Simulation summary

crystal; case; functional; result
Ge(100)-(2×1) with each dimer carrying OH on one atom and H on the other, OH always on the same side of the row; reaction O-H* + Ta(NMe2)5 → O-Ta(NMe2)4* + HNMe2 (first ligand exchange), 1.28 nm² slab cell; r2SCAN+rVV10; Ta-O bond length of the newly formed bond in the product 1.93 Å
hydroxylated (0001) slab of hexagonal La₂O₃ bearing 10.0 OH per square nanometer of surface; reaction O-H* + Ta(NMe2)5 → O-Ta(NMe2)4* + HNMe2 (first ligand exchange), 1.20 nm² slab cell; r2SCAN+rVV10; Ta-O bond length of the newly formed bond in the product 1.85 Å
α-Al₂O₃(0001) hydroxylated to 15.3 bridging OH/nm²; "reaction O-Ta(NtBu)(NEt2)2* + H2O → O-Ta(NtBu)(NEt2)(OH)* + HNEt2 (co-reactant's ligand exchange; following O-H* + Ta(NtBu)(NEt2)3 → O-Ta(NtBu)(NEt2)2* + HNEt2; the grafted Ta is bonded to one O and two OH of the surface), periodic cell with a 1.37 nm² cross section"; r2SCAN+rVV10; length of the newly formed Ta–O bond in the product 1.95 Å